First-principles data

TASK run on V_O+SH near the interface of amorphous SiO2 on amorphous InGaZnO4, 1.3 Å from interface 1 on the amorphous InGaZnO4 side (remark: one site in one model; shallow levels aren't counted; the passivant doesn't stay bonded at the defect; includes a wider rearrangement of the stack) finished: stable charge state at the VBM of amorphous InGaZnO4 = 5 e, stable charge state with the Fermi level at the conduction band minimum of a-InGaZnO4 = 1 e